DFT results

RPBE//r²SCAN+rVV10 gives the etch step (*Si)GeCl3 + *Si-Cl → *Si-*Si + GeCl4(g), where the two that stay were already bonded before the step (GeCl4 leaving, with a neighbour's Cl; once the site has reacted with 2 Cl2) on Si0.5Ge0.5(100)-(2×1), with one Cl on each dimer atom (at a site where one Ge atom starts bonded to Cl at 2.17, Cl at 2.17, Cl at 2.17, Si at 2.52 Å, 1.22 nm² cell) (remark: r2SCAN+rVV10 missed its lab check on desorption; includes the strain of a crowded layer; one random arrangement of the alloy) a reaction energy (to the separated products) of -1.84 eV and a desorption energy of the gaseous product of -0.22 eV. rev-vdW-DF2 predicts that the reaction Ti(CH3CH(CH3)O)3* → Ti(CH3CH(CH3)O)2* + CH3CH(CH3)O* on Si-terminated C49-TiSi2(021) (axes a < c < b) (remark: this method puts whole depositions too far uphill; the surface itself rearranges) has a reaction energy (each species adsorbed separately) of -0.58 eV. rev-vdW-DF2 predicts that the reaction CHCHO* → CCHO* + H* on Mo(321) (remark: not checked against measurements) has a reaction energy (each species adsorbed separately) of -0.68 eV. RPBE//rev-vdW-DF2 predicts that the reaction CH3CH(CH3)OH* → CH3CH(CH3)O* + H* on Ru(0001) (remark: not checked against measurements) has a reaction energy (each species adsorbed separately) of -0.51 eV. r²SCAN+rVV10//rev-vdW-DF2 predicts that cyclo[CH(SiCl)CHCHCHCH]* -> cyclo[CH(Si)CHCHCHCH]* + Cl* on Si-terminated NiSi2(111) (remark: not checked against measurements) has a reaction energy (each species adsorbed separately) of -0.07 eV. rev-vdW-DF2 gives the reaction Ir(cod)* → Ir(cyclo[CH2CH2CHCHCH2CHCHCH])* + H* on Al/Ir-terminated IrAl(110) (cod: 1,5-cyclooctadiene) (remark: this method puts whole depositions too far uphill) a reaction energy (each species adsorbed separately) of 0.12 eV. HSE06-D3(BJ)//r²SCAN+rVV10 with a CCSD(T) cluster correction gives the etch step (*Si)2SiF2 + F(g) → (*Si)SiF3 + *Si• (F• breaking the Si-Si back bond; once the site has reacted with 1 F2) on Si(111), with one F on each top Si atom (1.15 nm² cell) (remark: not checked against measurements; an adsorbed atom starts beneath the surface; the path was followed in a higher electronic state) a reaction energy (from the separated reactants to the product) of -4.21 eV. optB88-vdW//rev-vdW-DF2 gives the surface reaction NHN_ads → NH_ads + N_ads on single-crystal Cu(111) (remark: not checked against measurements) a reaction energy (each species adsorbed separately) of -0.03 eV. RPBE//rev-vdW-DF2 gives the surface reaction CH2NH2_ads → CHNH2_ads + H_ads on single-crystal Co(0001) (remark: not checked against measurements) a reaction energy (each species adsorbed separately) of 0.09 eV. rev-vdW-DF2 predicts that the reaction Rh(CH3C(O)CHC(CH2)O)(cod)* → Rh(cod)* + CH3C(O)CHC(CH2)O* on Rh(111) (cod: 1,5-cyclooctadiene) (remark: this method puts whole depositions too far uphill) has a reaction energy (each species adsorbed separately) of 0.01 eV. rev-vdW-DF2 gives TaH2* + H* → TaH* + H2* on Si-terminated TaSi2(10-12) (remark: this method puts whole depositions too far uphill; the surface itself rearranges) a reaction energy (each species adsorbed separately) of 0.88 eV. optB88-vdW//r²SCAN+rVV10 gives the reaction [C2H3O2]* + Hf(NMe2)4 → NMe2* + [C2H3O2]Hf(NMe2)3* (Hf(NMe2)4 = tetrakis(dimethylamido)hafnium) at a full inhibitor layer of acetic acid (bound by AcOH + OH* → C2H3O2* + H2O; 5.7 per nm²) on native cobalt oxide, modelled as wurtzite CoO(0001) with 5.7 bridging OH/nm² (1.40 nm² cell) (remark: not checked against measurements; this method nearly closes the oxide's gap) a reaction energy (from the separated reactants to the adsorbed products) of -0.14 eV.